Computed values

r2SCAN+rVV10 predicts that the etch step *NH2 + *NH → *N + NH3(g) (NH3 forming from NH2 and a neighbouring NH; once the site has reacted with 3 HCl) on bare TiN(100) (1.16 nm² cell) (remark: not checked against measurements; its electronic state is in doubt) has a desorption energy of the gaseous product of 1.35 eV.
HSE06 on r2SCAN geometries gives an O atom (bonded to 1 In and 3 Zn; 3.35 Å from the defect) at an O vacancy (charge 0; the missing O was bonded to 3 In; nearest metals In at 1.7 Å, In at 1.9 Å, In at 2.0 Å, Zn at 3.1 Å and Zn at 3.4 Å) in InGaZnO4 (amorphous, low density, 4.75 g/cm³) (remark: such values missed their lab check; a learned potential made the glass) a quadrupole coupling C_Q of ¹⁷O of -1.24 MHz.
RPBE//rev-vdW-DF2 gives the reaction cyclo[CH2CH2CH2CH2CH]* → cyclo[CH2CH2CH2CHCH]* + H* on N-terminated ε-TaN(10-11) an activation barrier from the adsorbed reactant of 0.19 eV.
rev-vdW-DF2//r2SCAN+rVV10 gives the reaction BuPO3H2 → O2P(OH)Bu* + H* (by O-H scission; BuPO3H2 = butylphosphonic acid) on clean Co(0001) (1.47 nm² surface unit cell) (remark: not checked against measurements) a reaction energy (from the separated reactants to the adsorbed products, with the surface annealed) of -1.96 eV.
r²SCAN gives the Σ3 (110) twist grain boundary in CsCl-type IrAl a radius of the largest interstitial hole, to the nearest nucleus of 1.90 Å.
ωB97X-D3(BJ) predicts that gaseous MoBr2(CO)⁻ (quartet, anion of: dibromo(carbonyl)molybdenum) has a zero-point energy of 0.241 eV, a lowest harmonic wavenumber of 52 cm-1 and a highest harmonic wavenumber of 1910 cm-1.
HSE gives Co on Zn's site in zinc-blende ZnSe (space group F-43m) (with the pure elements as reservoirs) (remark: a hybrid suits this metal reservoir poorly; not checked against measurements) a formation energy with Fermi level in mid gap of 0.18 eV, a most stable charge with Fermi level in mid gap of 0.00 e and a formation energy with Fermi level at valence band top (charge 0) of 0.18 eV.
r2SCAN+rVV10 predicts that a vacuum-separated ZrO2 (111) slab containing 5 cation planes and constructed from the non-centrosymmetric orthorhombic structure (space group Pca2_1) (c-axis polarization, substitution of 2 F for one O on both sides of the slab (1 per side, cell area 46 Å²)) (remark: not checked against measurements; it may have no barrier to the lower form; only metastable) has a mean bond length in cation layer 1 (counted from the polarization's positive face) of 2.111 Å, a mean bond length in cation layer 2 (counted from the polarization's positive face) of 2.139 Å, a mean bond length in cation layer 3 (counted from the polarization's positive face) of 2.134 Å, a mean bond length in cation layer 4 (counted from the polarization's positive face) of 2.132 Å and a mean bond length in cation layer 5 (counted from the polarization's positive face) of 2.104 Å.
rev-vdW-DF2 on r2SCAN+rVV10 geometries gives one HCl molecule in a-SiC:H (42 at.% H, Si40C44H60) (lowest-energy site in one cell, centered 2.25 Å from the nearest atom of the pristine glass, shortest contact H–C 1.79 Å) (remark: not checked against measurements; the glass is a bond-switching model; for the intact gas, which may also react with the glass) a solution energy (from the free gas, negative if bound) of -0.18 eV.
HISS predicts that V_O–H complex near the a-Al2O3/a-InGaZnO4 interface (d_int = 1.5 Å (in a-InGaZnO4, from interface #1)) (remark: one site in one model; the carrier is trapped on other atoms nearby; not checked against measurements) has a binding energy (positive if bound) relative to a free H atom (charge +1 before and after) of 3.39 eV and a binding energy (positive if bound) relative to a free H atom (Fermi level at the CBM of amorphous InGaZnO4) of 3.02 eV.
rev-vdW-DF2 predicts that splitting of Al(CH3)2Cl2* into Al(CH3)Cl2* + CH3* on the mixed aluminum/rhodium-terminated RhAl(110) surface has a Al-C distance in the transition state (breaking bond) of 3.10 Å, a magnitude of the transition state's imaginary frequency (rigid slab) of 122 cm-1, a net Bader charge on the adsorbate in the transition state of -0.61 e and a zero-point correction to the forward barrier of -0.01 eV.
ωB97X-D3(BJ) predicts that gaseous InMe(iBu)⁺ (singlet, cation of: isobutyl(methyl)indium) has a shortest In-C distance (center to ligand) of 2.086 Å, a longest In-C distance (center to ligand) of 2.103 Å and a C-In-C angle of 179 degrees.
r2SCAN+rVV10//rev-vdW-DF2 gives the reaction BN* → B* + N* on Si-terminated TaSi2(10-12) (remark: not checked against measurements; the surface itself rearranges) a reaction energy (each species adsorbed separately) of -0.14 eV.
RPBE on r2SCAN+rVV10 geometries gives one Nb atom on free-standing pristine monolayer GaSe (remark: the same calculation in r2SCAN+rVV10 missed its lab check) a binding energy (at its deepest site, against the free atom, positive if bound) of 3.53 eV.
RPBE//rev-vdW-DF2 gives SiH2SiH2 on the mixed cobalt/silicon-terminated CoSi (100) surface (remark: the same calculation in rev-vdW-DF2 missed its lab check) a formation energy (against SiH4(g) and H2(g)) of -1.27 eV.
CCSD(T)//ωB97X-D3(BJ) predicts that the reaction WSCl4(g) + e⁻ → WCl4(g) + S⁻(g) (remark: not checked against measurements; some of this molecule's thresholds have a large triples correction) has a thermochemical threshold energy at 0 K of 2.07 eV.